Calculated properties

* triclinic Au2InSb in P-1, no. 2: TM (remark: doubtful: it includes the strain energy of another functional's geometry) energy relative to the Pm order 2.364 meV/atom
* monoclinic RhNiSi3Ge in Cm, no. 8: PET-OMat-S (machine-learned potential) energy relative to the Pm order 5.015 meV/atom